Simulation summary

| Compound | System | Method | Remark | Result |
|---|---|---|---|---|
| OH-terminated m-HfO$_{2}$(001) (7.6 bridging OH nm⁻²) | surface Hf atom (bonded to 6 O, and to O of the adsorbate; 1.1 Å below the adsorbate-free surface's top heavy atom; one of 2 alike) beside intact adsorbed CO2, coverage 0.95 × 10¹⁴ cm⁻² | r²SCAN ΔSCF on r²SCAN+rVV10 geometries | its lab check passed, but had no case like this; its calibration, in a metal, may not carry over; a bond of the surface opens; less sure for a transition metal in a compound | E$_{B}$(Hf 4f7/2) (adsorbate-free surface E$_{vac}$ = 0, calibrated to one experimental line) 21.61 eV |
| wet-chemical oxidation by H$_{2}$SO$_{5}$ of the Si-C bond of Si(OH)F$_{2}$-CH$_{2}$SiH$_{3}$, a molecular cluster representing SiC or SiCO, in water | stepwise oxidation mechanism, with 3 additional explicit waters, etchant as a preformed complex at 1 M | ωB97M-V/C-PCM//B3LYP-D4 | this method missed its lab check; the change with temperature is unreliable; probably too high, as this functional overestimates saddles with a long O-O bond | base-10 logarithm of the per-bond Eyring rate in s⁻¹ at 80 °C and a pre-associated etchant concentration of 1 mol L⁻¹ -8.0; base-10 logarithm of the per-bond Eyring rate in s⁻¹ at 130 °C and a pre-associated etchant concentration of 1 mol L⁻¹ -6.5 |
| otherwise uncovered (11-20) surface of InN | reaction NH3(g) + Cl* → NH2* + HCl(g) (exchange with a surface group; the molecule's H atom bonds to the surface group's Cl atom, and the rest of the molecule stays on the surface) at a surface In atom, neighbouring N site occupied by H, cell area 1.40 nm² | ωB97M-V//r²SCAN+rVV10 | not checked against measurements; no saddle was found; the reference surface relaxed to a lower form; the surface rearranged as it relaxed | ΔE‡ (from the adsorbed state) 3.14 eV |
| a-Ga-Zn-O (cation ratio Ga:Zn = 1:5) | Ga atom (bonded to 4 O; 3.58 Å from the defect) at interstitial H (charge -1; as a hydroxyl; nearest metals Ga at 2.2 Å, Ga at 2.5 Å, Zn at 2.6 Å, Zn at 2.6 Å and Zn at 2.9 Å) | r2SCAN meta-GGA | such values missed their lab check; a learned potential made the glass; it may ionize in a larger cell; metals trap two of the electrons, and in HSE06 such forms are almost never as stable as charge +1 | ⁷¹Ga quadrupole coupling C_Q (eQV_zz/h) -16.3 MHz; electric field gradient asymmetry parameter 0.03 |
| a-In–Ga–Zn–O with cation ratio In:Ga:Zn = 1:4:1 | O atom (neighbours Ga at 1.98 Å (which has 5 O), Zn at 1.98 Å (4 O), Zn at 2.01 Å (4 O), In at 2.31 Å (5 O); 2.42 Å from the defect) at an O vacancy with one H 4.3 Å away (charge 0; as H on metal; the missing O was bonded to 3 Ga; the metals nearest to the vacant site are Ga at 1.7 Å, Zn at 2.0 Å, In at 2.1 Å, Ga at 3.1 Å and Zn at 3.4 Å) | LAK on r²SCAN geometries | not checked against measurements; a learned potential made the glass; this form is never the stable one in HSE06 | ¹⁷O isotropic hyperfine coupling constant -37.9 MHz; principal value of A(¹⁷O) with the smallest magnitude -29.6 MHz; principal ¹⁷O hyperfine coupling constant of intermediate magnitude -29.6 MHz; ¹⁷O hyperfine coupling A$_{zz}$ (largest-magnitude principal value) -54.5 MHz |
| Si$_{2}$H$_{6}$ on Ge(100)-(2×1) where every dimer carries one OH on one atom and one H on the other, the OH always on the same side of the row | 0.78 intact molecules per nm² | r²SCAN+rVV10 | not checked against measurements; at best metastable, as a reacted form is lower in r2SCAN+rVV10 | energy of adsorption, negative when adsorption is favorable -0.47 eV |
| a-In–Ga–Zn–O with cation ratio In:Ga:Zn = 1:3:6 | Ga atom (bonded to 4 O at 1.84 to 1.87 Å), quenched sample no. 7, free of defects | HSE06 on r²SCAN geometries | such values missed their lab check; a learned potential made the glass | ⁷¹Ga quadrupole coupling C_Q (eQV_zz/h) 15.8 MHz |
| coherent epitaxial Si$_{0.5}$Ge$_{0.5}$ film on Si(001) | Ge atom (bonded to 2 Ge at 2.46 Å and 1 Si at 2.46 Å; 3.6 Å from the defect's centre; 4.7 Å into the Si0.5Ge0.5 from the interface) at a Si vacancy (charge -2; 2.1 Å into the Si0.5Ge0.5 from the interface) in a stack | PBEsol ΔSCF on HSE06 geometries | atoms' shifts narrowly missed their lab check; one small model of the interface | E$_{B}$(Ge 2p) − ⟨E$_{B}$⟩(Ge 2p inside defect-free Si$_{0.5}$Ge$_{0.5}$) -0.80 eV; initial-state contribution to the Ge 2p core-level shift relative to the mean line position inside defect-free Si$_{0.5}$Ge$_{0.5}$ -0.72 eV; total Ge 2p BE shift minus its initial-state part (ref. mean line inside defect-free Si$_{0.5}$Ge$_{0.5}$) -0.08 eV |